Calculated properties

At the rev-vdW-DF2 level, solid Mg(C14H29N2Si)2 (C14H29N2Si has SMILES C[Si](C)(CN1CCCCC1)[N-]C1CCCCC1) (molecular solid, space group: P2/c, formula units per primitive cell: 4) shows a mean Mg-N bond length of 2.117 Å, a shortest intermolecular H-H contact of 2.01 Å, a shortest intermolecular C-H contact of 2.93 Å and a shortest intermolecular C-C contact of 3.73 Å.